Computed values

Bi$_5$La$_3$O$_{12}$(211) surface in I$\bar{4}$3m, no. 217 / r2SCAN (remark: may be polar) / surface energy γ 0.78 J/m^2
Rb2SeCl4 in I4/mmm, (213) surface / r2SCAN / surface energy γ 0.12 J/m^2
Ti$_4$CN$_2$(012) surface in Cmcm, no. 63 / r2SCAN / surface energy γ 2.16 J/m^2
In$_2$Zn$_5$S$_8$(112) surface in I$\bar{4}$m2, no. 119 / r2SCAN / surface energy γ 0.48 J/m^2
Pd$_4$Ni$_3$(112) surface in C2/m, no. 12 / r2SCAN / surface energy γ 1.56 J/m^2
PdNi$_3$Ge$_4$(10$\bar{2}$) surface in P2$_1$/m, no. 11, no spin / r2SCAN / surface energy γ 1.39 J/m^2
Sr2CaMoO6 in P21/c, (10-1) surface / r2SCAN / surface energy γ 1.07 J/m^2
La$_2$BaO$_2$(01$\bar{1}$2) surface in P$\bar{3}$m1, no. 164 / r2SCAN / surface energy γ 0.34 J/m^2
WSrN$_3$(01$\bar{1}$) surface in P1, no. 1 / r2SCAN (remark: may be polar) / surface energy γ 1.25 J/m^2
Ti$_3$Hf$_2$Ge$_4$(21$\bar{1}$) surface in P2$_1$/c, no. 14 / r2SCAN / surface energy γ 1.98 J/m^2
ZnCo$_2$Zr$_2$(111) surface in P4/mbm, no. 127 / r2SCAN / surface energy γ 1.91 J/m^2
InZn$_3$AgS$_5$(011) surface in C222$_1$, no. 20 / r2SCAN+rVV10 / surface energy γ 0.60 J/m^2
AlTaO4 in Pbcn, (111) surface / r2SCAN / surface energy γ 1.49 J/m^2
V$_6$SiSb(211) surface in Pm$\bar{3}$, no. 200 / r2SCAN / surface energy γ 2.28 J/m^2
BiIn3Se2 in I4/mmm, (001) surface / RPBE / surface energy γ 0.13 J/m^2
ZrCa$_{35}$N$_{12}$Te$_{18}$(010) surface in P1, no. 1 / r2SCAN+rVV10 / surface energy γ 0.87 J/m^2
AlMo$_2$Ge$_3$($\bar{2}$12) surface in P1, no. 1 / r2SCAN / surface energy γ 1.65 J/m^2
Cr$_{12}$HgBa$_{17}$S$_{36}$(2$\bar{1}$0) surface in P1, no. 1 / r2SCAN / surface energy γ 0.58 J/m^2
HfCa$_6$O$_8$(111) surface in Fm$\bar{3}$m, no. 225 / r2SCAN / surface energy γ 1.60 J/m^2
Zn$_2$Zr$_{13}$(01$\bar{1}$) surface in P$\bar{1}$, no. 2 / r2SCAN / surface energy γ 1.76 J/m^2
RhNiSb$_6$(10$\bar{1}$) surface in C2/m, no. 12, no spin / r2SCAN+rVV10 / surface energy γ 0.83 J/m^2
SnCaLiN(110) surface in I4mm, no. 107 / r2SCAN+rVV10 / surface energy γ 0.68 J/m^2
Ni$_7$Hf$_3$(001) surface in P$\bar{1}$, no. 2, no spin / r2SCAN / surface energy γ 2.28 J/m^2
Ni2TiO4 in Fd-3m, (100) surface / r2SCAN (remark: may be polar) / surface energy γ 2.07 J/m^2